First-principles data

[r2SCAN + spin-orbit coupling] potassium hypophosphite (KH2PO2) (space group C2/c): spin-splitting energy ΔE (VB) = 0.00 meV, valence-band spin-splitting coefficient α = 0.00 eV Å, spin splitting of the conduction band = 0.00 meV, spin-splitting parameter α of the conduction band = 0.00 eV Å